r²SCAN run on CrPdPt₂ in No. 123 finished: absorption of a small sphere in water (400 to 700 nm) = 16 μm²/μm³, absorption of a small sphere in water (700 to 1350 nm) = 3.1 μm²/μm³
r²SCAN run on In₂Mg₇Pd in No. 15 finished: electrons per atom (filled shells, Pd 4d) = 9.7, band centre from the Fermi level (filled shells, Pd 4d) = -3.50 eV, electrons per atom (filled shells, In 5s) = 1.6, band centre from the Fermi level (filled shells, In 5s) = -5.56 eV, electrons per atom (filled shells, In 5p) = 3.5, band centre from the Fermi level (filled shells, In 5p) = -2.37 eV
r²SCAN run on CoTaTi in No. 69 finished: shear modulus = 44.4 GPa, Young's modulus = 123 GPa, Poisson ratio = 0.39, density = 10.6 g/cm³, hydrostatic bulk modulus = 182 GPa, universal anisotropy index = 1.5
r²SCAN run on BRh₆Zn₅ in No. 71 finished: interband ε2 (3 eV) = 13, interband ε2 (5 eV) = 5.1
r2SCAN+rVV10 run on RbTe₃UZn in No. 11 finished: nearest neighbours (Zn–Te) = 2.61 Å, nearest neighbours (U–Te) = 3.13 Å, nearest neighbours (Rb–Te) = 3.62 Å
r²SCAN run on Mg2PtZn in I-4m2 finished: interband ε2 (3 eV) = 12, interband ε2 (5 eV) = 5.8
r²SCAN run on Ca2ZnAsP in Cmc21 finished: elastic constant (C44) = 30.2 GPa, elastic constant (C55) = 45.1 GPa, elastic constant (C66) = 43.3 GPa
r²SCAN run on CDyRu₂Si in No. 63 finished: plasma frequency = 3.40 eV, rms Fermi velocity = 3.90 ×10⁵ m/s, resistivity times mean free path = 17.6 ×10⁻¹⁶ Ω m², lowest plasma frequency = 2.81 eV, highest plasma frequency = 3.91 eV, resistivity times mean free path along best axis = 13.5 ×10⁻¹⁶ Ω m²
r2SCAN+rVV10 run on C9H17B10NO in P-1 finished: field gradient Vzz (O) = -15.0 ×10²¹ V/m², field gradient's asymmetry (O) = 0.18, quadrupole coupling size (O) = 9.31 MHz, highest NQR line (O) = 2.78 MHz, field gradient Vzz (N) = -7.32 ×10²¹ V/m², field gradient's asymmetry (N) = 0.17
r²SCAN run on BaCaO₆Zr₂ in No. 65 finished: energy above hull = 80 meV/atom, cohesive energy = 6.77 eV/atom, density = 5.35 g/cm³
r2SCAN+rVV10 run on BaGe₂Sr₂Zn₂ in No. 166 finished: permittivity at 633 nm (ε1) = 5.3, permittivity at 633 nm (ε2) = 16
r²SCAN run on AgF₆InNa₂ in No. 146 finished: r2SCAN gap without the coupling = 2.58 eV
r²SCAN run on Ga₃GeIr₄Sr₂ in No. 115 finished: width of hyperbolic range = 0.00 eV, mean interband ε2 from 800 to 2500 nm = 29
r²SCAN run on AgF₁₂Rb₆ in No. 148 finished: mean Bader basin volume (Rb) = 26.0 Å³, mean Bader basin volume (Ag) = 12.9 Å³, mean Bader basin volume (F) = 17.1 Å³
r²SCAN run on Al₂H₂Sr in No. 164 finished: elastic constant (C11) = 122 GPa, elastic constant (C12) = 27.1 GPa, elastic constant (C13) = 19.2 GPa, elastic constant (C33) = 58.3 GPa, elastic constant (C44) = 40.0 GPa, elastic constant (C14) = -7.9 GPa
r2SCAN+rVV10 run on Nb3SeICl6 in P3m1 finished: distance to the next valence band = 0.01 eV
r²SCAN run on Au₄Mg in No. 87 finished: mean interband ε2 from 800 to 2500 nm = 28
r²SCAN run on P₂ScTi₂Zr in No. 107 finished: log moment slope with log volume = 2.94, hydrostatic bulk modulus = 139 GPa
r2SCAN+rVV10 run on Na3Sc2PuTe6 in C2/m finished: magnetic moment = 0.0 μB per atom
r²SCAN run on Ga₅Sc₄Zr in No. 123 finished: wavelength (dip in reflectance) = 700 nm, reflectance (dip in reflectance) = 47 %
r2SCAN+rVV10 run on NiTeZn in No. 160 finished: permittivity at 633 nm (ε1) = 0.42, permittivity at 633 nm (ε2) = 13
r²SCAN run on BaRh2BiSb in P21/m finished: resistivity times mean free path along worst axis = 55.5 ×10⁻¹⁶ Ω m²
r²SCAN run on HfMg₂Sn in No. 123 finished: nearest neighbours (Hf–Sn) = 3.05 Å, nearest neighbours (Mg–Mg) = 3.05 Å
r²SCAN run on Be₂CsHO₈P₂ in No. 2 finished: elastic constant (C24) = 16.4 GPa, elastic constant (C25) = 5.1 GPa, elastic constant (C26) = -1.1 GPa, elastic constant (C34) = 12.7 GPa, elastic constant (C35) = 4.3 GPa, elastic constant (C36) = 2.8 GPa